polar o-Hf₀.₂₅Zr₀.₇₅O₂ with 3.12% of the cations replaced by Sr and 1.56% of the O sites left vacant as compensation, stress-free, one quasi-random Zr24Hf7SrO63 cell, uniform polarization reversal through the tetragonal structure / PBEsol (remark: not checked against measurements) / switching barrier 42.5 meV per formula unit / energy of the reversed state relative to the start, with the dopants left in place 24.7 meV per formula unit / spontaneous polarization (half the charge switched along c) 49.0 μC/cm²
ZrO₂ in the polar orthorhombic Pca2_1 phase, (011) film at +1% biaxial strain, uniform polarization reversal with oxygen crossing the cation planes, through Pbcm / HSE06 on r2SCAN+rVV10 geometries (remark: not checked against measurements) / switching barrier 166.0 meV per formula unit
V,N-codoped polar orthorhombic ZrO₂ (Pca2₁) with V on 3.12% of cation sites and N on 1.56% of anion sites, stress-free, one quasi-random Zr31VO63N cell, lowest unconstrained path found for polarization reversal in 32 formula units / r²SCAN (remark: not checked against measurements) / switching barrier 28.7 meV per formula unit
polar orthorhombic (Pca21) Hf0.5Zr0.5O2 with Gd on 12.5% of the cation sites and compensating vacancies on 3.12% of the O sites, (001) film at -2% biaxial strain, one quasi-random Hf14Zr14Gd4O62 cell, lowest unconstrained path found for polarization reversal in 32 formula units / HSE06 on r2SCAN+rVV10 geometries (remark: not checked against measurements) / switching barrier 55.5 meV per formula unit
Al₀.₇₅Sc₀.₂₅N:As (wurtzite, 8.33% of anion sites substituted), stress-free, one quasi-random Al36Sc12N44As4 cell, uniform polarization reversal through the layered hexagonal structure / PBEsol (remark: not checked against measurements) / switching barrier 191.5 meV per formula unit / energy of the reversed state relative to the start, with the dopants left in place 30.7 meV per formula unit / spontaneous polarization (half the charge switched along c) 102.8 μC/cm²
wurtzite GaN containing 4.17 at.% dysprosium relative to total cations, stress-free, one quasi-random Ga46Dy2N48 cell, lowest unconstrained path found for polarization reversal in 48 formula units / LDA (remark: not checked against measurements) / switching barrier 113.5 meV per formula unit
wurtzite Al₀.₇₅Sc₀.₂₅N doped with Zr (6.25% of cation sites), charge-compensated by cation vacancies (2.08% of cation sites), (0001) film at -3% biaxial strain, one quasi-random Al32Sc12Zr3N48 cell, uniform polarization reversal through the layered hexagonal structure / r2SCAN+rVV10 (remark: not checked against measurements) / switching barrier 391.1 meV per formula unit / energy of the reversed state relative to the start, with the dopants left in place 9.5 meV per formula unit / spontaneous polarization (half the charge switched along c) 121.1 μC/cm²
polar o-HfO₂ with 6.25% of the cations replaced by Ba and 3.12% of the O sites left vacant as compensation, (111) film at -2% biaxial strain, one quasi-random Hf30Ba2O62 cell, lowest unconstrained path found for polarization reversal in 32 formula units / r2SCAN+rVV10 (remark: not checked against measurements; the path passes a structure below both polar states) / switching barrier 17.0 meV per formula unit
polar o-Hf₀.₅Zr₀.₅O₂ with 6.25% of the cations replaced by Mg and 3.12% of the O sites left vacant as compensation, (001) film at 0% biaxial strain, one quasi-random Hf15Zr15Mg2O62 cell, uniform polarization reversal with oxygen crossing the cation planes, through Pbcm / HSE06 on r2SCAN+rVV10 geometries (remark: not checked against measurements) / switching barrier 183.4 meV per formula unit
polar o-Hf₀.₅Zr₀.₅O₂ with 3.12% of the cations replaced by Zn and 1.56% of the O sites left vacant as compensation, (001) film at -2% biaxial strain, one quasi-random Zr16Hf15ZnO63 cell, lowest unconstrained path found for polarization reversal in 32 formula units / PBEsol (remark: not checked against measurements; the path passes a structure below both polar states) / switching barrier 27.3 meV per formula unit
wurtzite-type AlN with calcium substituted on 16.7% and titanium on 16.7% of the cation sites, (0001) film at +3% biaxial strain, one quasi-random Al32Ca8Ti8N48 cell, lowest unconstrained path found for polarization reversal in 48 formula units / r²SCAN (remark: not checked against measurements) / switching barrier 38.0 meV per formula unit
wurtzite ZnO with Be on 8.33% of the cation sites, (0001) film at -2% biaxial strain, one quasi-random Zn44Be4O48 cell, lowest unconstrained path found for polarization reversal in 48 formula units / LDA (remark: not checked against measurements) / switching barrier 71.3 meV per formula unit
Ba,W-codoped polar orthorhombic ZrO₂ (Pca2₁) with 6.25% Ba and 6.25% W on the cation sites, stress-free, one quasi-random Zr28Ba2W2O64 cell, uniform polarization reversal through the tetragonal structure / PBEsol (remark: not checked against measurements; probably an upper bound; the tetragonal structure is distorted) / switching barrier 7.1 meV per formula unit
wurtzite GaN containing 16.7 at.% indium relative to total cations, (0001) film at -2% biaxial strain, one quasi-random Ga40In8N48 cell, uniform polarization reversal through the layered hexagonal structure / r2SCAN+rVV10 (remark: not checked against measurements) / switching barrier 646.5 meV per formula unit / energy of the reversed state relative to the start, with the dopants left in place 0.2 meV per formula unit / spontaneous polarization (half the charge switched along c) 137.4 μC/cm²
wurtzite AlN with Li on 8.33% of the cation sites and V on 8.33% of the cation sites, stress-free, one quasi-random Al40Li4V4N48 cell, lowest unconstrained path found for polarization reversal in 48 formula units / PBEsol (remark: not checked against measurements; a structure has almost no gap, so the k-mesh may be too coarse; an electronic state is unsure) / switching barrier 63.9 meV per formula unit
wurtzite Al0.75Sc0.25N with P on 2.08% of the anion sites, stress-free, one quasi-random Al36Sc12PN47 cell, lowest unconstrained path found for polarization reversal in 48 formula units / r2SCAN+rVV10 (remark: not checked against measurements) / switching barrier 67.7 meV per formula unit